Computed values

Q: What does HSE06-D3(BJ)//r2SCAN+rVV10 give for the reaction SnCl2(g) + H* → SnHCl2* (insertion in a surface bond) at a surface Ge atom next to Si on H-terminated Si(001)-(2×1) (calculated in a cell of 2.36 square nanometers) (remark: not checked against measurements)?
A: The binding energy of the reactant to the surface (negative if bound) is -0.83 eV and the final-state energy referenced to the separated reactants is -0.88 eV.

Task: estimate the ωB97M-V//r2SCAN+rVV10 result for the reaction O-MoOCl3* + NH3 → O-MoOCl2(NH2)* + HCl (co-reactant's ligand exchange; following O-H* + MoOCl4 → O-MoOCl3* + HCl; the grafted Mo is bonded to one O of the surface) on silanol-terminated SiO2(101) in the α-cristobalite structure, α_OH = 4.9 OH/nm² (single silanols only) (cell cross-section 1.63 nm² parallel to the surface) (remark: not checked against measurements).
Answer: E_ads of the unreacted molecule (negative = bound) -1.09 eV, reaction energy from separated reactants to separated products 0.59 eV and ΔE_rxn from the separated reactants to the separated products, at the most favourable site found 0.15 eV

Task: estimate the rev-vdW-DF2//r2SCAN+rVV10 result for the reaction Si3H8(g) + H* → SiH3* + Si2H6(g) (exchange with a surface group; the molecule's Si atom gives one of its own H atoms to the leaving group, and takes the surface's) at a surface Si atom on strained Si0.75Ge0.25(001)-(2×1):H, lattice-matched in plane to Si (strain −1.0%) (cell cross-section 2.36 nm² parallel to the surface) (remark: not checked against measurements; one random arrangement of the alloy).
Answer: E_ads of the unreacted molecule (negative = bound) -0.44 eV, reaction energy from separated reactants to separated products -0.26 eV, pre-desorption reaction energy, from separated reactants to adsorbed products -0.51 eV and desorption energy of the gaseous product 0.25 eV

Task: estimate the ωB97M-V//r2SCAN+rVV10 with a CCSD(T) cluster correction result for the reaction SiH2Cl2(g) + Cl* → H* + SiHCl3(g) (exchange with a surface group; the two bonds swap partners) at a surface Ge atom on Cl-covered Ge(110) (1.36 nm² cell) (remark: not checked against measurements; includes the strain of a crowded layer).
Answer: E_ads of the unreacted molecule (negative = bound) -0.34 eV, reaction energy from separated reactants to separated products -0.70 eV, pre-desorption reaction energy, from separated reactants to adsorbed products -1.08 eV and desorption energy of the gaseous product 0.38 eV

Task: estimate the ωB97M-V//r2SCAN+rVV10 result for the ligand transfer F* + AlH(CH3)2 → H* + AlF(CH3)2, which hands H to a top Hf atom (originally bonded to 5 F and 3 O) on fluorinated m-HfO2(-111) with 18.3 F/nm² (simulation cell with a 1.31 nm² cross-section parallel to the surface) (remark: not checked against measurements; the starting site has a lower form; the surface is metastable, as it has a lower form).
Answer: adsorption energy E_ads prior to reaction, with negative values for exothermic adsorption -1.74 eV

Task: estimate the HSE06-D3(BJ)//r2SCAN+rVV10 result for the reaction Ge2H6(g) → Ge2H5* + H* (dissociative adsorption) at two neighbouring rebonded atoms at a step's foot (bare Si and bare Si) on otherwise H-terminated Si(001)-(2×1) with rebonded SB steps (cell cross-section 4.73 nm² parallel to the surface) (remark: not checked against measurements).
Answer: E_ads of the unreacted molecule (negative = bound) -0.63 eV and product energy referenced to the separated reactants -2.99 eV

Task: estimate the HSE06-D3(BJ)//r2SCAN+rVV10 result for the reaction AlCl3(g) → AlCl2* + Cl* (dissociative adsorption; AlCl2 goes to the N atom and Cl to the Ga atom) at two top atoms that surface each other across a trough (bare Ga and bare N) on clean GaN (10-10) facet (cell cross-section 1.32 nm² parallel to the surface) (remark: not checked against measurements).
Answer: E_ads of the unreacted molecule (negative = bound) -3.70 eV and product energy referenced to the separated reactants -3.55 eV

Task: estimate the r2SCAN+rVV10 result for the ligand transfer F* + AlCl(CH3)2 → CH3* + AlFCl(CH3), which hands CH3 to a top Zr atom (originally bonded to 6 F) on (100) crystal plane of beta-phase ZrF4, as a surface (simulation cell with a 1.54 nm² cross-section parallel to the surface) (remark: not checked against measurements).
Answer: adsorption energy E_ads prior to reaction, with negative values for exothermic adsorption -1.81 eV, reaction energy from the separated reactants to the separated products 0.40 eV, energy of the adsorbed product state with respect to the separated reactants -1.54 eV and product desorption energy 1.94 eV

Task: estimate the HSE06-D3(BJ)//r2SCAN+rVV10 result for the reaction O-H* + GaEt3 → O-GaEt2* + C2H6 (first ligand exchange) on β-Ga2O3(010), hydroxylated, terminal OH 5.8 nm⁻², bridging OH 5.8 nm⁻² (cell cross-section 1.37 nm² parallel to the surface) (remark: not checked against measurements).
Answer: E_ads of the unreacted molecule (negative = bound) -1.26 eV, reaction energy from separated reactants to separated products -1.74 eV, ΔE_rxn from the separated reactants to the separated products, at the most favourable site found -2.20 eV, pre-desorption reaction energy, from separated reactants to adsorbed products -2.00 eV and desorption energy of the gaseous product 0.26 eV

Task: estimate the r2SCAN+rVV10 result for the reaction N-Zr(C5H5)(NMe2)2* + NH3 → N-Zr(C5H5)(NH2)(NMe2)* + HNMe2 (co-reactant's ligand exchange; following N-H* + ZrCp(NMe2)3 → N-Zr(C5H5)(NMe2)2* + HNMe2; the grafted Zr is bonded to one NH of the surface) on β-Si3N4(0001) with 6.0 NH2 and 6.0 NH per nm² (1.50 nm² cell) (remark: not checked against measurements).
Answer: E_ads of the unreacted molecule (negative = bound) -0.40 eV, reaction energy from separated reactants to separated products 0.16 eV, ΔE_rxn from the separated reactants to the separated products, at the most favourable site found -0.07 eV, pre-desorption reaction energy, from separated reactants to adsorbed products 0.00 eV and desorption energy of the gaseous product 0.16 eV

Task: estimate the r2SCAN+rVV10 result for the reaction Al(CH3)3(g) → Al(CH3)2* + CH3* (dissociative adsorption) at two neighbouring atoms of a step's edge (bare Si and bare Si) on 4H-SiC(000-1) with bilayer-height steps and H termination away from the reaction site (cell cross-section 2.62 nm² parallel to the surface) (remark: not checked against measurements; a structure isn't fully relaxed; its electronic state is in doubt).
Answer: E_ads of the unreacted molecule (negative = bound) -1.52 eV and product energy referenced to the separated reactants -2.92 eV

Q: What does RPBE//r2SCAN+rVV10 give for the reaction Si2H6(g) → Si2H5* + H* (dissociative adsorption) at the two atoms of one dimer (bare Si and bare Si) on clean Si(001)-2×1, with one Ga atom just under the site (2.36 nm² cell) (remark: not checked against measurements)?
A: The E_ads of the unreacted molecule (negative = bound) is 0.13 eV and the product energy referenced to the separated reactants is -1.56 eV.